Calculated properties

Crystal	Space group	Method	Surface energy [J/m2]
(0001) Tm6CoBi2 surface	P-62m	DFT-r2SCAN	1.09
(100) CuAu-ordered Ga2AsP surface	P-4m2	DFT-r2SCAN	0.80